Calculated properties

At the PBEsol + Boltzmann transport level, Al-terminated θ-CuAl2(110) with 8.0 H atoms per nm², deposited at random and annealed (mean of 2 samples, cut with its top layer 1.35 Å above the next (Al) layer, termination variant 1, 163 Å² surface cell) (remark: the same calculation in r2SCAN missed its lab check on pure metals) shows a diffuseness 1 - p of electron scattering (share of drift momentum lost, 0 if specular) of 0.807, an added resistivity times thickness per surface of a thick film (averaged over current directions) of 10.07 μΩ cm nm, an added resistivity times thickness per surface of a thick film (current along [001]) of 9.30 μΩ cm nm and an added resistivity times thickness per surface of a thick film (current along [1-10]) of 10.84 μΩ cm nm. According to r²SCAN, Pca2₁ HfO₂ ((001) film at 0% biaxial strain, uniform polarization reversal through the tetragonal structure) (remark: not checked against measurements) has a switching barrier of 87.1 meV per formula unit and a spontaneous polarization (half the charge switched along c) of 52.1 μC/cm². According to DD-r2SCAN, the complex formed by a Sc-for-Ga substitution and a Ga vacancy in gallium nitride (GaN) (net spin 1 μB at charge -2 and 0 μB at charge -3) (remark: such values missed their lab check) has a relaxation energy (charge -2, from the geometry of charge -3) of 0.61 eV, a Huang Rhys factor (charge -2, from the geometry of charge -3) of 14, an effective phonon energy (charge -2, along the -2/-3 configuration coordinate) of 38 meV, a relaxation energy (charge -3, from the geometry of charge -2) of 0.68 eV, a Huang Rhys factor (charge -3, from the geometry of charge -2) of 15 and an effective phonon energy (charge -3, along the -2/-3 configuration coordinate) of 41 meV. According to r2SCAN+rVV10, a short-circuited Ru(0001)/ZrO₂(111)/Ru(0001) capacitor with a polar Pca2_1 film (4 cation planes thick, hcp Ru strained to fit the film, abrupt single-domain model, polarization counted from cubic fluorite, at the interface that the polarization points toward) (remark: not checked against measurements) has an areal density of contacts from the film's O to the electrode's Ru of 6.6 per nm², a shortest length of contacts from the film's O to the electrode's Ru of 2.03 Å, a mean length of contacts from the film's O to the electrode's Ru of 2.08 Å, an areal density of contacts from the film's Zr to the electrode's Ru of 30.6 per nm², a shortest length of contacts from the film's Zr to the electrode's Ru of 2.95 Å and a mean length of contacts from the film's Zr to the electrode's Ru of 3.35 Å. At the HSE06 (partly with r2SCAN force constants) + T-matrix and Boltzmann transport level, a La-for-Si substitution in 3C-silicon carbide in F4̄3m (charge -1, no free-carrier scattering, 1e20 defects/cm³) (remark: the same calculation in r2SCAN missed its lab check on dopants that give free carriers; the defect's scattering is probably a little low; from a small supercell, whose images affect the defect strongly) shows a mean phonon-defect scattering rate (2 THz) of 5.6 ns⁻¹, a mean phonon-defect scattering rate (3 THz) of 840 ns⁻¹, a mean phonon-defect scattering rate (4 THz) of 140 ns⁻¹, a mean phonon-defect scattering rate (6 THz) of 69 ns⁻¹, a mean phonon-defect scattering rate (8 THz) of 110 ns⁻¹ and a mean phonon-defect scattering rate (12 THz) of 84 ns⁻¹. According to scalar-relativistic MP2, an isolated system of one neutral nickel atom and one neutral krypton atom (lowest electronic state found, spin-unrestricted) (remark: less sure, as one determinant describes the pair poorly; unlike r2SCAN's) has a net number of unpaired spins (2 Å apart) of 2. At the r²SCAN level, a Ga atom (neighbours O at 1.86, 1.87, 1.91 and 2.01 Å; nearest metal Zn at 2.91 Å; 5.91 Å from the defect) at an O vacancy holding one H (charge 0; as H on metal; the missing O was bonded to 2 Ga and 1 Zn; nearest metals Ga at 1.8 Å, Zn at 2.0 Å, Ga at 2.9 Å, Zn at 3.0 Å and Zn at 3.1 Å) in amorphous Ga-Zn-O with Ga:Zn = 1:1 (remark: a learned potential made the glass; this form is never the stable one in HSE06) shows a net s spin on the atom (in its PAW sphere) of 0.003 electrons, a net p spin on the atom (in its PAW sphere) of 0.002 electrons and a net d spin on the atom (in its PAW sphere) of 0.001 electrons. According to PBEsol, the Σ5 (210)[001] symmetric tilt CSL boundary in L1₂ Al₃Sc with Sc substituted by Ti (one solute atom per 1.12 nm²) (remark: not checked against measurements) has a Rice-Wang change in the work of separation per solute atom (negative if embrittling) (solute at its most stable site on either fracture surface) of -0.09 eV.